Computed values

According to RPBE//rev-vdW-DF2, the splitting of cyclo[CH₂CH₂CH₂CHCHCH] into cyclohexa-1,3-diene and atomic hydrogen on molybdenum (321) (all species adsorbed) (chd: 1,3-cyclohexadiene) has an activation barrier from the adsorbed reactant of 0.46 eV.

At the RPBE//rev-vdW-DF2 level, the reaction Ru(Me-amd)2(CO)2* → Ru(Me-amd)2(CO)* + CO* on Ru(0001) precovered with 10.1 H per nm² (1.59 nm² cell, Me-amd: N,N'-dimethylacetamidinate) (remark: the search may have missed a lower arrangement of the layer; the reactant is unbound in this method, so this means little) shows an activation barrier from the adsorbed reactant of 0.16 eV.

According to RPBE//rev-vdW-DF2, the reaction Rh(acac)3* → Rh(CH3C(O)CHC(CH2)O)(acac)2* + H* on Rh(111) precovered with 7.6 H per nm² (1.57 nm² cell, acac: acetylacetonate) (remark: the reactant is unbound in this method, so this means little) has an activation barrier from the adsorbed reactant of 0.71 eV.